Al2CuNi (P4/mmm), biaxial ε∥ = -1%, (100) plane by MACE-MPA-0 (machine-learned potential) → atomic volume 12 Å^3/atom
ordered V5Ge1.5Si1.5 (P-62m) by r²SCAN → atomic volume 13 Å^3/atom
ScAgSe2 (P4/mmm) by MACE-MPA-0 (machine-learned potential) → atomic volume 22 Å^3/atom
CoRh (R-3m), biaxial ε∥ = -3%, (0001) plane by GGA-PBE → atomic volume 12 Å^3/atom